threefold-coordinated Si atom with one dangling bond and three C neighbours, near the interface between Al2O3 and 4H-SiC(0001), 0.9 Å into the 4H-SiC from interface 1, the Si face, (0001), of 4H-SiC against Al2O3, total charge 0, reaction: Si• + H2 → Si-H + H by r²SCAN+rVV10 (remark: one path at one site in one model; the end was held apart, and is no minimum; a doubtful saddle; no saddle lies above both ends; the H2 is bound to the site; the same calculation in HSE06 missed its lab check) => reverse barrier 0.00 eV
α-quartz SiO2(0001) with 9.7 geminal silanols per nm², etch step (*O)2SiF2 + HF(g) + H2O(g) → (*O)SiF3 + *OH + H2O(g) (HF breaking the Si-O back bond, with H2O as the proton's relay), 1.44 nm² cell by ωB97M-V//r²SCAN+rVV10 (remark: r2SCAN+rVV10 missed its lab check on barriers; a higher saddle may lie on the way; a lower path may exist; the saddle covers only a later part of the step; the saddle covers only part of the step) => reverse barrier (from the adsorbed products) 0.56 eV
a Ga dangling bond (backed by two As and one O) near the interface of Al2O3 on Ga-terminated GaAs(001), 0.8 Å into the GaAs from interface 1, the upper cation-terminated (001) face of GaAs against Al2O3, total charge 0, reaction: Ga• + H2O → Ga-OH + H by HISS (remark: one path at one site in one model; the released atom ends up bonded, not free; an end point may not be fully relaxed; more than one step, with one saddle converged; the products have a lower arrangement; not checked against measurements) => reverse barrier 0.39 eV
Si(111), with one H on each top Si atom, etch step H(g) → H (on the site's own Si), with the surface's Si-Si (the named bond) parted, which frees SiH2(OH)2 (the first reaction of H• near the Si-Si back bond of (*Si)SiH(OH)2), 1.15 nm² cell by RPBE//r²SCAN+rVV10 (remark: r2SCAN+rVV10 missed its lab check on barriers; another bond may react more easily; its electronic state is in doubt; semilocal DFT tends to lower or remove radicals' barriers) => reverse barrier 1.45 eV
regular Si-O bond near the interface of SiO2 on the polar faces of 4H-SiC, 0.1 Å into the amorphous SiO2 from interface 1, the Si face, (0001), of 4H-SiC against SiO2, total charge 0, reaction: Si-O + H2 → Si-H + H-O by RPBE (remark: one path at one site in one model; not checked against measurements) => reverse barrier 0.75 eV
(111)-oriented bixbyite In2O3 with a clean surface, ligand transfer O* + SF4 → O-SF3* + F*, which hands F to a top In atom (originally bonded to 5 O), cell area 1.78 nm² by HSE06-D3(BJ)//r²SCAN+rVV10 (remark: not checked against measurements; a lower path may exist; other bonds change too; the ligand ends on another atom) => reverse barrier 1.89 eV
a regular O atom near the interface of amorphous SiO2 on amorphous InGaZnO4, 3.3 Å into the amorphous InGaZnO4 from interface 1, total charge +1, reaction: O-H → H on another O, sought towards the channel's middle by HISS (remark: one path at one site in one model; may include a change elsewhere in the stack; the products have a lower arrangement; not checked against measurements) => reverse barrier 0.57 eV, reaction energy (final less initial state) -0.29 eV
Si DB backed by three O atoms near the Si(110)/SiO2 interface, 4.3 Å into the amorphous SiO2 from interface 2, total charge 0, reaction: Si• + H2 → Si-H + H by r2SCAN (remark: one path at one site in one model; the products have a lower arrangement; the same calculation in HSE06 missed its lab check) => reverse barrier 0.05 eV
O vacancy in the near-interface region of amorphous Al2O3 on (001)-oriented bixbyite In2O3, 7.2 Å into the bixbyite In2O3 from interface 2, total charge 0, reaction: the O vacancy + H2 → 2 H on its cations by r²SCAN+rVV10 (remark: one path at one site in one model; an end point may not be fully relaxed; not checked against measurements) => reverse barrier 1.27 eV
Ga dangling bond with two As and one O back-bond near the Al2O3/cation-terminated In0.5Ga0.5As(001) interface, 0.5 Å into the In0.5Ga0.5As from interface 2, the lower cation-terminated (001) face of In0.5Ga0.5As against Al2O3, total charge 0, reaction: Ga• + H2O → Ga-OH + H by HISS (remark: one path at one site in one model; the released atom ends up bonded, not free; the products have a lower arrangement; not checked against measurements) => reverse barrier 0.37 eV
•Ga≡N3 defect near the Al2O3/Al0.25Ga0.75N(0001) interface, 0.9 Å into the Al0.25Ga0.75N from interface 1, the Ga face, (0001), of Al0.25Ga0.75N against Al2O3, total charge 0, reaction: Ga• + HF → Ga-F + H by LC-ωPBE (remark: one path at one site in one model; the released atom ends up bonded, not free; not checked against measurements) => reverse barrier 0.65 eV
bare MgO(100), etch step *MgF + HF(g) → *MgF-F + H (on 1 O) (HF splitting its H-F bond; once the site has reacted with 1 HF), 1.41 nm² cell by HSE06-D3(BJ)//r²SCAN+rVV10 (remark: not checked against measurements; a lower path may exist; the product isn't quite the equation's; the saddle may be that of another motion) => reverse barrier (from the adsorbed state) 0.60 eV
V_O near the a-HfO2/a-In2O3 interface, 1.6 Å into the amorphous In2O3 from interface 2, total charge +1, reaction: H in the O vacancy → the vacancy + H on a nearby anion by HSE06 (remark: one path at one site in one model; an end point may not be fully relaxed; the products have a lower arrangement; not checked against measurements) => reverse barrier 0.60 eV, reaction energy (final less initial state) 0.38 eV
fluorinated monoclinic ZrO2(-111), with 18.0 F per nm², ligand transfer F* + Hacac → acac* + HF, which hands acac to a top Zr atom (originally bonded to 5 F and 3 O), 1.33 nm² cell by rev-vdW-DF2//r²SCAN+rVV10 (remark: r2SCAN+rVV10 missed its lab check on barriers; other bonds change too; the barrier may be largely the molecule's release from another site; the starting site has a lower form; the surface is metastable, as it has a lower form) => reverse barrier (from the adsorbed products) 0.68 eV, overall barrier (largest rise from any state to a later one, desorption included) 1.10 eV
V_O near the a-Al2O3/a-InGaZnO4 interface, 2.0 Å into the amorphous Al2O3 from interface 1, total charge +1, reaction: H in the O vacancy → the vacancy + H on a nearby anion by r2SCAN (remark: one path at one site in one model; the products have a lower arrangement; not checked against measurements) => reverse barrier 0.87 eV, reaction energy (final less initial state) 1.41 eV
silicon (110) passivated with hydrogen except at the sites involved, reaction SiH2CH3* + H* → SiH2* + CH4(g) (elimination from an adsorbed fragment; the group's CH3 leaves with the other site's H) at two bonded surface atoms (Ge-SiH2CH3 and Ge-H), simulation cell of area 1.25 nm² by HSE06-D3(BJ)//r²SCAN+rVV10 with a CCSD(T) cluster correction (remark: not checked against measurements; the path's product lies well above the lowest) => reverse barrier (from the adsorbed products) 0.88 eV
V_O near the a-HfO2/a-InGaZn4O7 interface, 0.8 Å into the amorphous HfO2 from interface 2, total charge +2, reaction: H in the O vacancy + H on a nearby anion → the vacancy + H2 by r2SCAN (remark: one path at one site in one model; the products have a lower arrangement; not checked against measurements) => reverse barrier 0.11 eV
SiO2 on Si0.5Ge0.5(001) strained to the silicon lattice, Si dangling bond (backed by two Si and one Ge, a model of the Pb1 centre) near the interface, 1.0 Å into the Si0.5Ge0.5 from interface 1, total charge +1, reaction: Si-H + H in a bond of the channel → bare Si + H2 by HISS (remark: one path at one site in one model; the same calculation in HSE06 missed its lab check) => reverse barrier 0.70 eV
V_O near the amorphous-Al2O3/ZnO(11-20) interface, 3.8 Å into the ZnO from interface 1, total charge +1, reaction: H in the O vacancy → the vacancy + H on a nearby anion by HISS (remark: one path at one site in one model; the products have a lower arrangement; not checked against measurements) => reverse barrier 1.34 eV, reaction energy (final less initial state) 0.98 eV
GaN(0001), with OH on three in four of the top Ga atoms and H2O on the rest, reaction O-H* + Hf(NMe2)4 → O-Hf(NMe2)3* + HNMe2 (first ligand exchange), surface supercell of 1.05 nm² by HSE06-D3(BJ)//r²SCAN+rVV10 (remark: r2SCAN+rVV10 missed its lab check on barriers; a barrierless path may exist; a lower path may exist; other bonds change too; the polar slab has an unscreened field) => reverse barrier (from the adsorbed products) 1.58 eV
O vacancy near the interface of HfO2/SiO2 on Si(001), 2.6 Å into the amorphous SiO2 from interface 1, the upper (001) face of Si against SiO2, total charge 0, reaction: among the atoms of Si-Si + HF, a step that breaks F-H and forms Hf-O, O-Hf, Si-H and Si-F by RPBE (remark: one path at one site in one model; a more direct path may be much lower; not checked against measurements) => reverse barrier 4.18 eV
regular Si-O bond near the interface of SiO2 on Si0.75Ge0.25(001) strained to Si, 0.6 Å into the Si0.75Ge0.25 from interface 1, total charge 0, reaction: Si-O + H2O → Si-OH + H-O by HSE06 (remark: one path at one site in one model; the products have a lower arrangement; not checked against measurements) => reverse barrier 0.25 eV, reaction energy (final less initial state) 1.33 eV
Si4O5N2 layer on Si(001), Si dangling bond (backed by three Si, a centre of the Pb family) near the interface, 0.9 Å into the Si from interface 1, total charge 0, reaction: Si• + HF → Si-F + H by LC-ωPBE (remark: one path at one site in one model; a route with other bond changes is lower; the released atom ends up bonded, not free; an end point may not be fully relaxed; more than one step, with one saddle converged; not checked against measurements) => reverse barrier 1.66 eV
wurtzite-type ZnO(10-10), clean surface, ligand transfer O* + Htfac → O-H* + tfac* (tfac = trifluoroacetylacetonate), which hands tfac to a top Zn atom (originally bonded to 3 O), cell area 1.34 nm² by HSE06-D3(BJ)//r²SCAN+rVV10 (remark: not checked against measurements; a higher saddle may lie on the way; a lower path may exist; the saddle covers only a later part of the step; the saddle covers only part of the step; the saddle may be that of another motion) => reverse barrier 0.32 eV